Computed values

crystal; space group; theory; result
Ga₃Al₄Sb₇ (100) surface; Imm2, No. 44; DFT-r2SCAN; E_surf 0.6 J/m2
La₄O₄SeS₂ (100) surface; Amm2, No. 38; DFT-r2SCAN; E_surf 0.8 J/m2
HgCdSi₂As₄; I4̄, No. 82; an optimally tuned hybrid (PBE-based); "tuned percentage of short-range HF exchange 24.0 %; ⟨r²⟩ − ⟨r⟩² of the Wannier function used for tuning 3.81 Å²"
GdSc₂₃SbTe₁₁S₂₄; Pm, No. 6; r2SCAN+rVV10; E_f -1.9 eV/atom
Ta₆NiPd; Pm3̄, No. 200; DFT-r2SCAN; E_f -0.1 eV/atom
AuIn₇Ga₂₄O₄₈; P1, No. 1; DFT-HSE06; net spin moment 0.0 μB per atom
Na₃BO₄; P2₁/c, No. 14; DFT-HSE06; net spin moment 0.0 μB per atom
TaNi₁₂CuZn₂; I4/mmm, No. 139; DFT-r2SCAN; "ρ_calc 10.03 g cm⁻³; ΔE vs. competing phases 27 meV atom⁻¹; E_coh 4.55 eV/atom; total density of states (TDOS) at E_F 0.64 per eV per atom"
AlSi₂C₂N; Cmc2₁, No. 36; DFT-r2SCAN; E_f -0.7 eV/atom
Ca₂HfZrO₆; P2₁/c, No. 14; DFT-r2SCAN; E_f -3.6 eV/atom
Nb₂MoReAu₂; P4mm, No. 99; DFT-r2SCAN; E_f -0.1 eV/atom
MgHgCd₂Se₄; I4̄2m, No. 121; r2SCAN+rVV10; net spin moment 0.0 μB per atom